- GaZnPt₂Sr (space group No. 119): r²SCAN ρ_0λ along c 15.16 10⁻¹⁶ Ω m²
- PdLa₃Ba (space group No. 107): r²SCAN ρ_0λ along c 22.50 10⁻¹⁶ Ω m²
- ZnCuSr (space group No. 129): GGA-PBEsol ρ_0λ along c 29.57 10⁻¹⁶ Ω m²
- Al₃Ag₂Ba (space group No. 191): r²SCAN ρ_0λ along c 15.84 10⁻¹⁶ Ω m²
- AlGa₃La (space group No. 107): r²SCAN ρ_0λ along c 35.54 10⁻¹⁶ Ω m²
- Mg2Si (space group P63/mmc): r²SCAN ρ_0λ along c 13.36 10⁻¹⁶ Ω m²
- Ta₂Ge (space group No. 140), same cell size and shape as Hf₂Ge: GGA-PBEsol ρ_0λ along c 12.71 10⁻¹⁶ Ω m²
- GaPtLaZn₂ (space group No. 107): r²SCAN ρ_0λ along c 13.59 10⁻¹⁶ Ω m²
- Ga₂Zn₂ScSr (space group No. 164), same cell size and shape as SrYZn₂Ga₂: GGA-PBEsol ρ_0λ along c 27.85 10⁻¹⁶ Ω m²
- Co₂NiSiGe (space group No. 187), pressurized to 12 GPa: GGA-PBEsol ρ_0λ along c 14.96 10⁻¹⁶ Ω m²
- Ag₂MgBaSi (space group No. 119), same cell size and shape as BaMgAg₂Al: r²SCAN ρ_0λ along c 33.92 10⁻¹⁶ Ω m²
- In₂Mg₂CaBa (space group No. 164): r²SCAN ρ_0λ along c 29.78 10⁻¹⁶ Ω m²